First-principles data

1. AuAg14Bi (Amm2, orthorhombic), neutral O at an interstitial site (O_i), 32-atom cell, from the pure elements: DFT (PBEsol) E_f 0.35 eV
2. AuCuSi (110) surface (F-43m, cubic), 6.1 Å film: HSE06 hybrid DFT (remark: doubtful: it includes the strain energy of another functional's geometry) specific surface energy 0.89 J/m²
3. Ga2Al3 (R-3m): r2SCAN meta-GGA unit cell dimension a 2.891 Å, unit-cell parameter c 33.95 Å, ρ_calc 4.468 g/cm^3, average nearest-neighbor distance 2.804 Å, shortest nearest-neighbor distance 2.789 Å
4. Ta2WMo6, (100)-cut slab, about 12 Å thick (on the ordered crystal's own axes), with Ti for the outermost Mo: DFT (PBEsol) electron work function 3.70 eV